compound & system & theory & remark & C_Q (e²qQ/h) of ¹⁷O [MHz] \\
\hline
amorphous In-Ga-Zn-O (In:Ga:Zn = 4:1:1) & O atom (bonded to 4 In; 3.58 Å from the defect) at an O vacancy holding one H (charge -1; as H on metal; the missing O was bonded to 4 In; nearest metals In at 1.8 Å, In at 2.1 Å, In at 2.5 Å, In at 2.5 Å and Ga at 3.4 Å) & HSE06 on r2SCAN geometries & such values missed their lab check; a learned potential made the glass; it may ionize in a larger cell; metals trap two of the electrons, and in HSE06 such forms are almost never as stable as charge +1 & 2.11 \\